DFT results

Calculations on LiMo2O4 (space group Imma) with r2SCAN+U yield a magnetic moment of 0.0 μB per atom. Calculations on pyrochlore yttrium dititanate with r2SCAN+rVV10 yield a magnetic moment of 0.0 μB per atom. With r2SCAN meta-GGA, we obtain for ScFe10Si2 (space group C2/m) a magnetic moment of 1.8 μB per atom. Calculations on Lu2Ir3Al (space group P63/mmc) with r2SCAN meta-GGA yield a magnetic moment of 0.0 μB per atom. With r2SCAN meta-GGA, we obtain for Y2Ir5B4 (space group Fmmm) a magnetic moment of 0.0 μB per atom. Calculations on Ti3SnO (space group Cmcm) with r2SCAN meta-GGA yield a magnetic moment of 0.0 μB per atom. Calculations on 2H-LiNbS2 (space group P63/mmc) with r2SCAN meta-GGA yield a magnetic moment of 0.0 μB per atom. With r2SCANh, we obtain for In5SnSb3Te (space group P1) a magnetic moment of 0.0 μB per atom.